Calculated properties

When Mn(SO4)F (space group P-1) is calculated with r2SCAN+U, the μ0M is 0.54 T. We ran HSE06 on BaMgVF6 (space group P-31c) and found that its calculated Eg^dir is 3.40 eV.